Calculated properties

According to PBEsol ΔSCF on r2SCAN+rVV10 geometries, a C atom (in a molecule with no bond to the surface; bonded to 3 H and Hf; one of 2 alike) of intact adsorbed HfCp2Me2 on low-cristobalite SiO₂ (101) facet terminated by single silanols at 4.9/nm² (0.61 nm⁻² coverage) (remark: its lab check passed, but had no case like this) has a binding energy E_b of the carbon 1s level with respect to the vacuum level of the surface without adsorbates (calibrated to one measured line) of 288.28 eV.
At the PBEsol ΔSCF on r2SCAN+rVV10 geometries level, a C atom (bonded to 3 H and C; one of 2 alike) of intact adsorbed HNEt2 on HfO₂ (amorphous, 6.7 surface OH per nm²) (0.84 nm⁻² coverage) (remark: its lab check passed, but had no case like this; one small patch, and a learned potential made the glass) shows a binding energy E_b of the carbon 1s level with respect to the vacuum level of the surface without adsorbates (calibrated to one measured line) of 289.60 eV.
According to r2SCAN ΔSCF on r2SCAN+rVV10 geometries, a C atom (bonded to 3 C) of intact adsorbed Pt(MeCp)Me3 on pristine β-Si₃N₄(0001) (0.67 nm⁻² coverage) (remark: its lab check passed, but had no case like this; the surface is metastable, as it has a lower form; partly dissociated, with a bond stretched by over 18%; at best metastable, as a reacted form is lower) has a binding energy E_b of the carbon 1s level with respect to the vacuum level of the surface without adsorbates (calibrated to one measured line) of 290.61 eV.